Computed values

Calculations on strontium at the lanthanum position (site 2 of 2) in La5GaTe8 [I-4, tetragonal] (1 of 10 replaced) with optB88-vdW (remark: doubtful: it includes the strain energy of another functional's geometry) yield a substitution energy of 0.8 eV. With N12, we obtain for Pb substituting for Nb in NbTe4 [C2/c] (1 in 6) (remark: doubtful: it includes the strain energy of another functional's geometry) a substitution energy of 2.4 eV. With HSE06, we obtain for Al substituting for Pt in LaPt2PdSi2 [C2/m] (1 in 8) a substitution energy of 1.6 eV. With HSE06, we obtain for bismuth at the germanium position (site 6 of 6) in SnSi6CGe6 [Cm, monoclinic] (1 of 18 replaced) a substitution energy of 1.2 eV. With SOGGA, we obtain for P substituting for O in Zr6NO [P-31c] (1 in 4) (remark: doubtful: it includes the strain energy of another functional's geometry) a substitution energy of 3.7 eV. With r2SCAN+D3(BJ), we obtain for P substituting for Se (site 4 of 4) in VMo2NbSe8 [P-6m2] (1 in 24) (remark: doubtful) a substitution energy of 1.4 eV. With r²SCAN, we obtain for Sb substituting for Ta in L12 TaCo3 [Pm-3m] (1 in 8) a substitution energy of 1.6 eV. With PBEsol, we obtain for Fe substituting for Nb in WNbS4 [P-6m2] (1 in 4) (remark: doubtful: it includes the strain energy of another functional's geometry) a substitution energy of 1.5 eV.